Crystal	Space group	Case	Method	Remark	Result	experiment
NaLiGa2Se4	C222_1, orthorhombic	-	PBE	-	directional harmonic mean hole mass ⟨1/m_h*⟩⁻¹ 1.414 m_e	-
Ta3WC4	C2/m	C2/m order with 46% unlike pairs	PET-MAD-S 1.6 (machine-learned potential)	-	heat of formation -0.49 eV per atom	-
BaFeCoAs2	I-4m2	+2% biaxial strain in the (001) plane, other dimensions held	PBE	-	mean nearest-neighbor separation 2.569 Å; minimum first-shell coordination distance d_min of Fe 2.345 Å; longest Fe–X distance (X = first-shell neighbor) 2.345 Å	-
VTaCSi	R3m	-	MACE-MPA-0 (machine-learned potential)	-	mean atomic volume 13.0 Å^3/atom	-
Ga2AlP3	P3m1, trigonal	using the Ga2AlAs3 cell parameters	PBE	-	Voigt–Reuss–Hill shear modulus 42.79 GPa; E_Hill 95.80 GPa; elastic constant C11 103.7 GPa; elastic constant C12 14.06 GPa; elastic constant C13 8.29 GPa	-
TiGeO4	F-43m, cubic	pressure: 6 GPa	rigid-ion Morse (force field)	without LO-TO splitting	highest Γ-point phonon frequency 1131 1/cm	-
TiRuO4	Cmmm, orthorhombic	(100) in-plane biaxial strain of +1.5%	PET-OMat-S (machine-learned potential)	-	mean atomic volume 11.1 Å^3/atom	-
matlockite-type neodymium oxychloride	-	+1.5% [100] uniaxial strain, lateral dimensions fixed	PET-OMat-S (machine-learned potential)	-	E(ε) − E(0) 1.701 meV per atom; σ (uniaxial, tension positive) 1.885 GPa	-
hexagonal close-packed iridium	-	-	PBEsol	without LO-TO splitting	highest Γ-point phonon frequency 204 1/cm	-
Ba2SrTi3O9	Cmm2	-2.4% biaxial strain in the (010) plane	PBEsol	-	E(ε) − E(0) 14.35 meV per atom; mean biaxial stress (tension positive) -7.974 GPa	-
Ga3As2Sb	P3m1	on the lattice of In3As2Sb	WC	-	density of states N(E) averaged over approximately E_F ± 0.2 eV 0.066 states/eV per atom	-
Ta2Nb2WP5	R-3m	-	PET-OMat-S (machine-learned potential)	-	incompressibility 163 GPa	-
In3Cl2I	P-6m2, hexagonal	-	MACE-MPA-0 (machine-learned potential)	-	lowest zone-center optical phonon frequency (negative if imaginary) -43.65 1/cm	-
rock-salt ScSb	Fm-3m	-2% uniaxial strain along [001]	LDA	-	density of states N(E) averaged over approximately E_F ± 0.2 eV 0.187 states/eV per atom; average Fermi velocity 7.054 10⁵ m/s; E(ε) − E(0) 5.809 meV per atom; σ (uniaxial, tension positive) -3.962 GPa	-
Ba2ZrSnO6	P4/mmm, tetragonal	(100) in-plane biaxial strain of +3%	PBEsol	-	lattice constant c 8.527 Å; density ρ 6.397 g/cm3; mean nearest-neighbor separation 2.263 Å; minimum first-shell coordination distance d_min of O 2.055 Å; longest O–X distance (X = first-shell neighbor) 2.150 Å; strain component in the direction normal to (100) -1.528 %	-
BC2N	Pmm2, orthorhombic	(100) in-plane biaxial strain of -1.5%	GW (G0W0 from PBE)	-	calculated E_g 3.07 eV	unstrained BC2N (phase not stated): band gap 2.1 eV (indirect, high-resolution EELS)
ScTaO4	Cmmm	-	r2SCAN	-	directional harmonic mean hole mass ⟨1/m_h*⟩⁻¹ 2.077 m_e	-
PbAl2TiO6	P4/mmm, tetragonal	-	MACE-MPA-0 (machine-learned potential)	-	lowest zone-center optical phonon frequency (negative if imaginary) -334.3 1/cm	-
ReMoO6	P4/mmm, tetragonal	ε_[100] = +1%, uniaxial	PBEsol	-	calculated E_g 0.00 eV	-
HZO	P-4m2, tetragonal	pressure: 4 GPa	SCAN	-	calculated direct band gap 4.931 eV	-
YSc2N3	C2/m, monoclinic	ε_[010] = +0.75%, uniaxial	PET-OMat-S (machine-learned potential)	-	E(ε) − E(0) 0.673 meV per atom; σ (uniaxial, tension positive) 2.314 GPa	-
WMo3Te8	Imm2	+1.2% uniaxial strain along [010]	LDA	doubtful: the k-mesh, or the interpolation on it, may be too coarse	electron band mass 0.51 m_e	-
antifluorite Mg2Sn	Fm-3m	+3% shear strain between [001] and [110]	optB88-vdW	doubtful: differences from other cells or methods may come from unequal k-meshes, smearings or other settings	lowest zone-center optical phonon frequency (negative if imaginary) 179.3 1/cm	-
CuZnO2	P-4m2, tetragonal	-	PBE	-	density of states N(E) averaged over approximately E_F ± 0.2 eV 0.662 states/eV per atom	-